Calculated properties

1. Ag2CdS2Se2Sn [Fmm2]: PET-OMat-S (machine-learned potential) incompressibility 46 GPa